Calculated properties

Formula & System & Theory & Remark & IE shift vs. bare film (from bulk E_v, avg. of both faces) [eV] \\
\hline
a free-standing (100) film of 6 cation layers cut from α-PbO2-type (Pbcn) TiO2 & indexed on a 4.5 × 5.5 × 4.9 Å cell, with 1 HF taken up on each face per 27 Å² cell & one-shot HSE06 on r2SCAN+rVV10 orbitals and geometries & not checked against measurements; sensitive to the arrangement of H & 0.15 \\
Pca2_1 Hf0.5Zr0.5O2 (011) slab in vacuum (8 cation layers) & P_s along c, interleaved Hf and Zr atomic layers, double-sided H2O adsorption, 4 per side per 37 Å² cell & one-shot HSE06 on r2SCAN+rVV10 orbitals and geometries & not checked against measurements; the bare film is only metastable; some molecules are loosely bound and turn easily; sensitive to the arrangement of H & -0.39 \\
antipolar o-ZrO2 (100) film (Pbca, freestanding, 6 cation layers thick) & orientation given for a 10.1 × 5.3 × 5.1 Å bulk cell, each surface carrying 3 adsorbed H2O per 27 Å² & HSE06 on r2SCAN+rVV10 geometries & not checked against measurements; the bare film is only metastable; some molecules are loosely bound and turn easily; sensitive to the arrangement of H & -1.23 \\
a free-standing (011) film of 8 cation layers cut from polar orthorhombic (Pca21) HfO2 & polar axis c, with 2 H2O taken up on each face and 1 × (H⁺ taken off on the positive face and H⁺ added on the negative face) per 37 Å² cell & r2SCAN+rVV10 & not checked against measurements; the bare film is only metastable; sensitive to the arrangement of H & 0.41 \\